Calculated properties

| Formula | System | Theory | Remark | Reaction energy ΔE = E(separated products) − E(separated reactants) [eV] |
|---|---|---|---|---|
| MgF2 surface with (110) orientation | ligand transfer F* + AlCl2(CH3) → Cl* + AlFCl(CH3), which hands Cl to a top Mg atom (originally bonded to 5 F), 1.58 nm² slab cell | ωB97M-V//r²SCAN+rVV10 | not checked against measurements; the ligand ends on another atom | 0.08 |